First-principles data

When WBi3O7 (C2) is calculated with r2SCAN+rVV10, without spin-orbit coupling, averaged at 300 K, over all directions, the average effective mass of holes is 1.82 m0. We ran r2SCAN+rVV10, without spin-orbit coupling, averaged at 300 K, over all directions on LaGeS3 (P21/c) and found that its average effective mass of holes is 1.16 m0. We ran r2SCAN, averaged at 300 K, over all directions on ScSb15O24 (Pm) and found that its average effective mass of holes is 5.14 m0. We ran r2SCAN+rVV10, averaged at 300 K on TaMgLaCaO6 (P21) and found that its average effective mass of holes is 6.26 m0. When rock-salt MgS (Fm-3m) is calculated with r2SCAN+rVV10, averaged at 300 K, the average effective mass of holes is 1.00 m0. When ScLa3O6 (R-3) is calculated with r2SCAN+rVV10, averaged at 300 K, the average effective mass of holes is 5.56 m0.